Computed values

interstitial Y in OSG (SiCOH) (a quarter of bridging linkages CH2), total charge +1, sample mean over the set of cells by r²SCAN (remark: the glass is a bond-switching model) => Bader charge of Y at the transition state of migration 2.13 e, total magnetic moment at the transition state of migration 0.0 Bohr magnetons, closest-atom distance from Y in the transition-state configuration for migration 1.89 Å, network deformation energy of the glass in the activated state of the diffusion hop 9.11 eV
monoclinic ZrO2 (P21/c), C on O's site next to Y on Zr's site, charge -1, on the O site with 4 Zr at 2.15 to 2.27 Å, atom: Y with 6 O at 2.19 to 2.37 Å and 1 C at 2.44 Å, part of the defect by r²SCAN => Y Bader charge q (ground state) 2.19 e
Y on Pd's site in amorphous Pd80Si20, mean over sites by r²SCAN (remark: a learned potential made the glass) => net atomic charge of Y from Bader analysis 1.74 e, Bader atomic volume of Y 13.2 Å3, Y magnetic moment 0 Bohr magnetons, nearest-neighbour distance from Y 2.76 Å
nickel silicide Ni2Si (Pnma, No. 62), Y diffusion via vacancies, Ni sublattice, paired with V_Ni, lattice parameters b < a < c by r²SCAN => QTAIM charge of Y in the ground-state configuration 1.54 e, Y magnetic moment in the lowest-energy configuration 0 Bohr magnetons, defect relaxation volume in the ground state 12.7 Å3, minimum Y-Ni distance in the ground state 2.64 Å, minimum Y-Si distance in the ground state 2.68 Å
cubic Y2O3 (Ia-3, No. 206), nearest-neighbor Ge_Y–Ge_Y pair, defect charge 0, 6-fold Y site (Y–O 2.25–2.33 Å) and 6-fold Y site (Y–O 2.28 Å) by r²SCAN => q_Bader(Y) for one atom 5.1 Å from the defect center 2.20 e, q_Bader(Y) for one atom 5.4 Å from the defect center 2.21 e
intermetallic NiAl (Pm-3m, No. 221), Y diffusion via vacancies, replacing aluminum, with an aluminum-site vacancy as its partner by r²SCAN (remark: in the lowest pair an atom of Ni has filled the Al vacancy and left its own site empty) => QTAIM charge of Y in the ground-state configuration 1.51 e, Y magnetic moment in the lowest-energy configuration 0 Bohr magnetons, defect relaxation volume in the ground state 6.9 Å3, minimum Y-Ni distance in the ground state 2.56 Å, minimum Y-Al distance in the ground state 2.90 Å
interstitial Y in amorphous Ni55W45, largest interstitial voids as initial sites, relaxed, arithmetic mean over sites by r²SCAN (remark: a learned potential made the glass) => Bader charge of Y at rest 1.48 e, volume assigned to yttrium at rest by Bader partitioning of the charge density 12.7 Å3, magnetic moment of Y at rest 0 Bohr magnetons, nearest-neighbour distance from Y at its equilibrium position 2.53 Å
molybdenum silicide MoSi2 (I4/mmm, No. 139), Y diffusion via vacancies, replacing molybdenum, with a molybdenum-site vacancy as its partner by r²SCAN => q_Bader(Y) at the transition state 1.30 e, magnetic moment of Y at the transition state 0 Bohr magnetons, relaxation volume at the saddle point 21.7 Å3, d_min(Y-Si) at the TS 2.62 Å, d_min(Y-Mo) at the TS 3.18 Å
ZrSiO4 (I41/amd, No. 141), nearest-neighbor V_O–Y_Zr pair, charge -1, atom: Y with 7 O at 2.23 to 2.39 Å, part of the defect by r²SCAN (remark: the vacancy's electrons may be shared out unevenly) => Y Bader charge q (ground state) 2.25 e